[r2SCAN meta-GGA] TaMoO in C2: formation energy = -1.40 eV/atom
[r2SCAN meta-GGA] NiAl2O4 in P4122: formation energy = -2.71 eV/atom; vs measured: NiAl2O4 (Fd-3m): formation enthalpy = -1915.9 kJ/mol, or -2.8367 eV/atom (298 K)
[r²SCAN+U] CuHfO₃ in P6₃mc: formation energy = -2.48 eV/atom
[r2SCAN meta-GGA] Ga₃SiB₂O₈(BO₃) in P1, no spin: formation energy = -2.38 eV/atom
[r2SCAN meta-GGA] RbTi2As2 in I4/mmm: formation energy = -0.83 eV/atom
[r2SCAN meta-GGA] Na₂MgPb in P4/nmm: formation energy = -0.24 eV/atom
[r2SCAN meta-GGA] ScRhSn2 in Pbam, no spin: formation energy = -0.65 eV/atom
[r2SCAN meta-GGA] ThFe₂GeC in P6₃/mmc: formation energy = -0.21 eV/atom